r²SCAN gives tetragonal Au₅InGe (#123) a resistivity × MFP, worst axis of 12.8 ×10⁻¹⁶ Ω m².

r²SCAN predicts that TaVW (Imma) has a small-sphere absorption in water over the 400–700 nm range of 8.2 μm²/μm³ and a small-sphere absorption in water over the 700–1350 nm range of 2.8 μm²/μm³.

r²SCAN predicts that cubic MgZrRhIr (#216) has a reflectivity at 450 nm of 38 %, a reflectivity at 550 nm of 47 %, a reflectivity at 633 nm of 54 % and a reflectivity at 650 nm of 55 %.

r²SCAN+rVV10 gives orthorhombic La₃AuN (#46) a real part ε1 of the complex permittivity for 633 nm light of -1.7 and an ε″(633 nm) of 15.

r²SCAN+rVV10 predicts that triclinic C₂₈H₃₂Cl₂MnN₈O₂ (#2) has a distance between the nearest hydrogen and oxygen atoms of 0.99 angstrom, a distance between the nearest hydrogen and carbon atoms of 1.08 angstrom, a distance between the nearest nitrogen and carbon atoms of 1.33 angstrom, a nearest-neighbour C–C distance of 1.36 angstrom, a distance between the nearest hydrogen and chlorine atoms of 2.12 angstrom and a distance between the nearest nitrogen and manganese atoms of 2.22 angstrom.

r²SCAN gives NaLuMo2O8 (I-4) an electron density-of-states effective mass of 3.7 m₀, a conduction band effective density of states Nc at 300 K of 1.8e+20 cm⁻³, a ΔE to next CB of 0.46 eV, an effective mass of holes of 3.2 m₀, a mdh* of 6.2 m₀ and an effective density of states for holes at T = 300 K of 3.8e+20 cm⁻³.

HSE06 predicts that CaSbO2Br (P21/m) has a calculated electronic band gap of 4.2 eV.

r²SCAN predicts that monoclinic Cs₃Cr₂O₈H (#15) has an average electron effective mass of 9.20 m₀.

r²SCAN+rVV10 predicts that Y4CBiSb (Cmcm) has a modulus of rigidity of 33.1 GPa, an elastic modulus (E) of 86.0 GPa, a ν of 0.30, a density ρ of 6.41 g/cm3, an incompressibility K of 70.7 GPa and a universal anisotropy factor AU of 1.4.

r²SCAN+U gives trigonal NiRhF₆ (#149) a μ_Ni of 1.76 μB, a μ_Rh of 0.60 μB and a μ_F of 0.07 μB.

r²SCAN+rVV10 gives C10H8CdN6S2 (Cmce) a modulus of rigidity of 7.3 GPa, an elastic modulus (E) of 18.8 GPa, a ν of 0.30, a density ρ of 2.01 g/cm3, an incompressibility K of 14.2 GPa and a universal anisotropy factor AU of 1.9.

r²SCAN predicts that tetragonal Y₂RuIr₃P₄ (#115) has a distance between the nearest iridium and phosphorus atoms of 2.33 angstrom, a distance between the nearest ruthenium and phosphorus atoms of 2.41 angstrom and a distance between the nearest yttrium and phosphorus atoms of 3.05 angstrom.